Simulation summary

r²SCAN run on dihafnium selenide (Hf2Se) [Pnnm, no. 58] finished: ratio of the second-greatest to the greatest of the three principal plasma energies = 0.51, share of sunlight that a flat surface absorbs = 46 %, transmittance of daylight through a film 10 nm thick = 23 %, plasmonic quality −ε1/ε2 at 633 nm = 0.00, reflectance at 633 nm = 51 %, contrast of the reflectance between polarisations at 633 nm = 4 points